{"formula": "hexagonal ZrCuLa₃S₇", "sg": "P6₃", "xc": "DFT-r2SCAN", "elastic constant C13 [GPa]": 49.28, "elastic constant C33 [GPa]": 67.43, "elastic constant C44 [GPa]": 15.89, "Poisson's ratio (Voigt–Reuss–Hill average)": 0.366, "polycrystalline longitudinal sound velocity [km s⁻¹]": 4.150, "aggregate shear-wave velocity V_S [km s⁻¹]": 1.908}
{"formula": "rhombohedral NbAg₃SeTe₃", "sg": "R3m", "xc": "DFT-PBEsol", "elastic constant C13 [GPa]": 18.53, "elastic constant C33 [GPa]": 39.69, "elastic constant C44 [GPa]": 15.55, "Poisson's ratio (Voigt–Reuss–Hill average)": 0.285, "polycrystalline longitudinal sound velocity [km s⁻¹]": 2.615, "aggregate shear-wave velocity V_S [km s⁻¹]": 1.435}
{"formula": "tetragonal Rb₂GeBr₂I₂", "sg": "I4/mmm", "xc": "DFT-r2SCAN", "elastic constant C13 [GPa]": 6.18, "elastic constant C33 [GPa]": 28.72, "elastic constant C44 [GPa]": 3.57, "Poisson's ratio (Voigt–Reuss–Hill average)": 0.299, "polycrystalline longitudinal sound velocity [km s⁻¹]": 2.589, "aggregate shear-wave velocity V_S [km s⁻¹]": 1.387}
{"formula": "tetragonal Sn₄MgSe₅", "sg": "I4/m", "xc": "DFT-r2SCAN", "elastic constant C13 [GPa]": 11.13, "elastic constant C33 [GPa]": 115.1, "elastic constant C44 [GPa]": 6.92, "Poisson's ratio (Voigt–Reuss–Hill average)": 0.305}
{"formula": "tetragonal MnTa₂", "sg": "I4/mmm", "xc": "DFT-PBEsol", "elastic constant C13 [GPa]": 170.9, "elastic constant C33 [GPa]": 366.5, "elastic constant C44 [GPa]": 92.88, "Poisson's ratio (Voigt–Reuss–Hill average)": 0.316, "polycrystalline longitudinal sound velocity [km s⁻¹]": 4.969, "aggregate shear-wave velocity V_S [km s⁻¹]": 2.575}
{"formula": "tetragonal Ni₄PtPd₂Mn", "sg": "P4/mmm", "xc": "DFT-r2SCAN", "elastic constant C13 [GPa]": 157.3, "elastic constant C33 [GPa]": 243.8, "elastic constant C44 [GPa]": 100.8, "largest on-site spin moment [Bohr magnetons]": 3.963, "Poisson's ratio (Voigt–Reuss–Hill average)": 0.320, "polycrystalline longitudinal sound velocity [km s⁻¹]": 5.089}
{"formula": "tetragonal copper aluminum disulfide", "sg": "P4₂/m", "xc": "DFT-PBEsol", "elastic constant C13 [GPa]": 3.99, "elastic constant C33 [GPa]": 69.52, "elastic constant C44 [GPa]": 3.45, "Poisson's ratio (Voigt–Reuss–Hill average)": 0.268, "polycrystalline longitudinal sound velocity [km s⁻¹]": 2.897, "aggregate shear-wave velocity V_S [km s⁻¹]": 1.630}
{"formula": "tetragonal ordered PbSe₀.₈Te₀.₂", "sg": "I4/m", "xc": "DFT-r2SCAN", "elastic constant C13 [GPa]": 12.23, "elastic constant C33 [GPa]": 119.2, "elastic constant C44 [GPa]": 15.74, "Poisson's ratio (Voigt–Reuss–Hill average)": 0.266, "polycrystalline longitudinal sound velocity [km s⁻¹]": 3.262, "aggregate shear-wave velocity V_S [km s⁻¹]": 1.843}
{"formula": "hexagonal Co₃Fe", "sg": "P6₃/mmc", "xc": "DFT-PBEsol", "elastic constant C13 [GPa]": 126.0, "elastic constant C33 [GPa]": 396.9, "elastic constant C44 [GPa]": 71.88, "largest on-site spin moment [Bohr magnetons]": 2.480, "Poisson's ratio (Voigt–Reuss–Hill average)": 0.344, "polycrystalline longitudinal sound velocity [km s⁻¹]": 6.022}
{"formula": "trigonal BAl₂P₂As", "sg": "P3m1", "xc": "DFT-PBEsol", "elastic constant C13 [GPa]": 46.38, "elastic constant C33 [GPa]": 232.7, "elastic constant C44 [GPa]": 41.46, "Poisson's ratio (Voigt–Reuss–Hill average)": 0.259, "empirical-model Hv [GPa]": 8.176, "polycrystalline longitudinal sound velocity [km s⁻¹]": 7.367}
{"formula": "hexagonal potassium lutetium sulfide", "sg": "P6₃/mmc", "xc": "DFT-PBEsol", "elastic constant C13 [GPa]": 24.79, "elastic constant C33 [GPa]": 87.09, "elastic constant C44 [GPa]": 28.41, "Poisson's ratio (Voigt–Reuss–Hill average)": 0.234, "polycrystalline longitudinal sound velocity [km s⁻¹]": 4.337, "aggregate shear-wave velocity V_S [km s⁻¹]": 2.557}
{"formula": "rhombohedral GaNi₂BiO₆", "sg": "R3", "xc": "DFT-PBEsol", "elastic constant C13 [GPa]": 116.0, "elastic constant C33 [GPa]": 183.2, "elastic constant C44 [GPa]": 59.28, "largest on-site spin moment [Bohr magnetons]": 1.203, "Poisson's ratio (Voigt–Reuss–Hill average)": 0.334, "polycrystalline longitudinal sound velocity [km s⁻¹]": 5.616}
{"formula": "tetragonal InV₂Hf", "sg": "P4/mmm", "xc": "DFT-PBEsol", "remark": "not the ground state; doubtful", "elastic constant C13 [GPa]": 121.4, "elastic constant C33 [GPa]": 161.7, "elastic constant C44 [GPa]": 87.34, "Poisson's ratio (Voigt–Reuss–Hill average)": 0.348}
{"formula": "hexagonal HfSSe", "sg": "P6₃mc", "xc": "r2SCAN+rVV10", "elastic constant C13 [GPa]": 8.70, "elastic constant C33 [GPa]": 35.35, "elastic constant C44 [GPa]": 7.43, "Poisson's ratio (Voigt–Reuss–Hill average)": 0.240}
{"formula": "tetragonal NiPt₆Ru", "sg": "P4/mmm", "case": "in the unit cell of RuIr₆Ni", "xc": "DFT-r2SCAN", "elastic constant C13 [GPa]": 260.2, "elastic constant C33 [GPa]": 410.6, "elastic constant C44 [GPa]": 152.9, "Poisson's ratio (Voigt–Reuss–Hill average)": 0.333, "polycrystalline longitudinal sound velocity [km s⁻¹]": 4.943, "aggregate shear-wave velocity V_S [km s⁻¹]": 2.474}
{"formula": "Cs3Au2I", "sg": "P4/mmm", "xc": "DFT (LDA)", "elastic constant C13 [GPa]": 16.25, "elastic constant C33 [GPa]": 35.73, "elastic constant C44 [GPa]": 12.18, "Poisson's ratio (Voigt–Reuss–Hill average)": 0.272, "polycrystalline longitudinal sound velocity [km s⁻¹]": 2.235, "aggregate shear-wave velocity V_S [km s⁻¹]": 1.250}
{"formula": "hexagonal iridium monosilicide", "sg": "P6₃/mmc", "xc": "DFT-PBEsol", "elastic constant C13 [GPa]": 156.4, "elastic constant C33 [GPa]": 526.2, "elastic constant C44 [GPa]": 136.3, "Poisson's ratio (Voigt–Reuss–Hill average)": 0.347, "polycrystalline longitudinal sound velocity [km s⁻¹]": 5.261, "aggregate shear-wave velocity V_S [km s⁻¹]": 2.545}
{"formula": "hexagonal Co₇Hf", "sg": "P6̄m2", "xc": "DFT-PBEsol", "elastic constant C13 [GPa]": 138.8, "elastic constant C33 [GPa]": 381.4, "elastic constant C44 [GPa]": 82.73, "largest on-site spin moment [Bohr magnetons]": 1.571, "Poisson's ratio (Voigt–Reuss–Hill average)": 0.347, "polycrystalline longitudinal sound velocity [km s⁻¹]": 5.353}
{"formula": "rhombohedral Bi₂Sr₃Se₄Te₂", "sg": "R3̄m", "xc": "HSE06+D3(BJ)", "elastic constant C13 [GPa]": 31.99, "elastic constant C33 [GPa]": 64.63, "elastic constant C44 [GPa]": 39.64, "Poisson's ratio (Voigt–Reuss–Hill average)": 0.241}
{"formula": "CaCu2Al", "sg": "R-3m", "xc": "DFT-HSE06", "elastic constant C13 [GPa]": 16.99, "elastic constant C33 [GPa]": 77.54, "elastic constant C44 [GPa]": 17.56, "Poisson's ratio (Voigt–Reuss–Hill average)": 0.255, "polycrystalline longitudinal sound velocity [km s⁻¹]": 4.915, "aggregate shear-wave velocity V_S [km s⁻¹]": 2.820}
{"formula": "tetragonal PbSr₃S₄", "sg": "P4/mmm", "case": "in the unit cell of Sr₃CaS₄", "xc": "DFT-r2SCAN", "elastic constant C13 [GPa]": 20.83, "elastic constant C33 [GPa]": 144.6, "elastic constant C44 [GPa]": 22.90, "Poisson's ratio (Voigt–Reuss–Hill average)": 0.259, "polycrystalline longitudinal sound velocity [km s⁻¹]": 4.803, "aggregate shear-wave velocity V_S [km s⁻¹]": 2.738}
{"formula": "CoTiN2", "sg": "P3m1", "xc": "DFT-PBEsol", "elastic constant C13 [GPa]": 174.8, "elastic constant C33 [GPa]": 443.9, "elastic constant C44 [GPa]": 73.42, "Poisson's ratio (Voigt–Reuss–Hill average)": 0.332, "polycrystalline longitudinal sound velocity [km s⁻¹]": 8.225, "aggregate shear-wave velocity V_S [km s⁻¹]": 4.123}
{"formula": "RaCrS2", "sg": "P4/nmm", "xc": "DFT (LDA)", "elastic constant C13 [GPa]": 18.16, "elastic constant C33 [GPa]": 119.4, "elastic constant C44 [GPa]": 18.00, "largest on-site spin moment [Bohr magnetons]": 3.126, "magnetocrystalline anisotropy energy (positive for an easy axis) [meV/atom]": 0.166, "MAE per unit volume (positive for easy-axis anisotropy) [MJ/m³]": 1.148}
{"formula": "VW3S7Te", "sg": "P3m1", "xc": "r2SCAN+D3(BJ)", "elastic constant C13 [GPa]": 10.40, "elastic constant C33 [GPa]": 53.64, "elastic constant C44 [GPa]": 15.75, "largest on-site spin moment [Bohr magnetons]": 0.949, "Poisson's ratio (Voigt–Reuss–Hill average)": 0.215}